Q: What does vdW-DF-cx give for Ti3Rh in Fm-3m (remark: not the ground state)?
A: The lowest optical phonon frequency at Γ (imaginary shown as negative) is 189.5 cm-1.

Q: What does DFT-PBEsol give for In3AlNAs3 in Cm, No. 8?
A: The lowest optical phonon frequency at Γ (imaginary shown as negative) is 36.87 cm-1.

Q: What does DFT-HSE06 give for LaMo2Si2C in P4/mmm (+0.8% uniaxial strain along [110])?
A: The lowest optical phonon frequency at Γ (imaginary shown as negative) is 126.1 cm-1.

Q: What does DFT-PBEsol give for Pd3Cu2Ge in Cmmm, No. 65?
A: The lowest optical phonon frequency at Γ (imaginary shown as negative) is 93.14 cm-1.